r2SCAN+D3(BJ)-ATM run on ordered CaZn₁.₅Cd₀.₅GaAl (space group C2, monoclinic) finished: density of states N(E) averaged over approximately EF ± 0.4 eV = 0.316 states/eV per atom
B3PW91 run on Al₂B₂AsP₃ (space group Pm, monoclinic) finished: computed bandgap = 1.84 eV
GGA-PBEsol run on FeB (space group P-6m2) (remark: without LO-TO splitting) finished: highest Γ-point phonon frequency = 656 1/cm
rVV10 run on C₅P₄ (space group R3c, rhombohedral), P = 0.5 GPa finished: atomic volume = 20.1 Å³ per atom
HSE06 hybrid DFT run on thallium cadmium chloride Tl₃Cd₂Cl₇ (space group I4/mmm, tetragonal) finished: atomic volume = 30.0 Å³ per atom
MACE-MPA-0+D3(BJ) (machine-learned potential) run on ordered GaSe₀.₂₅S₀.₇₅ (space group Cm, monoclinic) finished: atomic volume = 22.9 Å³ per atom
SevenNet-0 (machine-learned potential) run on Na₂SiSeO₆ (space group R3, rhombohedral) (remark: without LO-TO splitting) finished: highest Γ-point phonon frequency = 750 1/cm
r2SCAN+D3(BJ) run on LaBrI₂ (space group P2₁/m, monoclinic) finished: formation enthalpy = -2.21 eV atom⁻¹
r2SCAN+D3(BJ) run on zirconium molybdenum sulfide ZrMoS₄ (space group R3m, rhombohedral) finished: lattice parameter a = 3.362 Å, unit cell dimension c = 36.58 Å, theoretical density = 4.387 g cm⁻³, mean NN distance = 2.488 Å
GGA-PBEsol run on copper silicide Cu₂Si (space group Immm, orthorhombic) finished: compression modulus = 153 GPa
HSE06 hybrid DFT run on AgCu2AsTe4 (space group I-42m), +1.6% biaxial strain in the (001) plane, other dimensions held (remark: doubtful) finished: computed smallest valence-to-conduction band gap at the same k-point = 0.249 eV
r2SCAN+rVV10 run on Hf-Ru-Zn compound Hf₂RuZn (space group P4/mmm, tetragonal) finished: atomic volume = 17.1 Å³ per atom